DFT results

Q: What does MS1 give for ordered ZnAl$_{1.5}$Ga$_{0.5}$Se$_2$S$_2$ [P222]?
A: The mean electron mass is 0.27 m_e.

Q: What does PBEsol give for RbNa$_2$TaSe$_4$ [I-42m]?
A: The mean electron mass is 0.96 m_e.

Q: What does LDA give for Ge5SSe3Te [R3m] (remark: doubtful: the gap is so narrow that the bands may be inverted)?
A: The mean electron mass is 0.41 m_e.

Q: What does PBEsol give for a nanosheet of ordered SnS$_{0.25}$Se$_{1.75}$ [Cm] (2 ML) (remark: doubtful)?
A: The mean electron mass is 0.31 m_e.

Task: estimate the r²SCAN+D4 result for BiSbSeTe$_2$ [R-3m].
Answer: mean electron mass 0.10 m_e

Q: What does r²SCAN+D4 give for BiK<sub>2</sub>Rb [P-6m2]?
A: The mean electron mass is 0.11 m_e.

Task: estimate the rSCAN result for Ba$_2$Ca$_2$SbBiS [I4mm].
Answer: mean electron mass 0.22 m_e

Task: estimate the r²SCAN+rVV10 result for Sr$_2$Mn$_2$SnO$_8$ [C2/m] (remark: doubtful).
Answer: mean electron mass 1.82 m_e

Q: What does r2SCAN give for orthorhombic CaGe$_2$O$_5$?
A: The mean electron mass is 0.32 m_e.

Q: What does r2SCAN give for LaY$_3$Lu$_4$O$_{12}$ [Pm] (remark: doubtful)?
A: The mean electron mass is 2.63 m_e.

Q: What does BEEF-vdW give for Hf$_2$ZrS$_3$Se$_3$ [Cm] (remark: doubtful)?
A: The mean electron mass is 0.54 m_e.

Q: What does HSE06+D3(BJ) give for a sheet of GeSbTe [Pnna] (1 layer)?
A: The mean electron mass is 1.42 m_e.